Simulation summary

We ran HSE06 with spin-orbit coupling where it matters, at 300 K on ZnTa2O6 (space group Pbcn) and found that its density-of-states mass of the electrons in HSE06 is 3.73 mₑ.
We ran HSE06 with spin-orbit coupling where it matters, at 300 K on zircon-type ScVO4 and found that its density-of-states mass of the electrons in HSE06 is 1.07 mₑ.